At the r2SCAN+rVV10 level, Ag₅Cl₁₂In (P1̄, triclinic) shows a mean Bader charge (Ag) of 0.80 e, a mean Bader charge (In) of 1.73 e and a mean Bader charge (Cl) of -0.48 e.